DFT results

According to DFT-HSE06, As_{B} in c-boron phosphide (electrically neutral) (remark: rough, as its electronic state depends on the k-points; the force constants are rough) has an on-site force constant of As along the softest direction of 19.1 eV/Å², a middle eigenvalue of the on-site force-constant matrix of As of 19.1 eV/Å² and an on-site spring constant k_max of arsenic in the direction of greatest stiffness of 19.9 eV/Å².